Q: What does DFT-r2SCAN give for CoGaPt₂ (P2/m, no. 10)?
A: The calculated band gap is 0.00 eV.

Task: estimate the DFT-r2SCAN result for Cs2CdZnSc2Se3S3 (Amm2).
Answer: formation energy -1.56 eV/atom

Task: estimate the r2SCAN+rVV10 result for the ordered Ba₀.₂₅Sr₀.₇₅O(100) surface (Pm-3m, no. 221).
Answer: surface energy 0.62 J/m2

Task: estimate the DFT-r2SCAN result for ClLa₂S₆SrTa (P2₁, no. 4).
Answer: shear modulus 20 GPa and Young's modulus 51 GPa